DFT results

According to r²SCAN, Pb5S2SeTe2 (space group #107) (+0.8% biaxial strain in the (110) plane) has a computed lowest direct band-gap energy E_dir of 0.831 eV.
At the RPA@r2SCAN level, indium bismuth selenide (InBiSe2) (space group #123) shows an E_f of -0.33 eV/atom.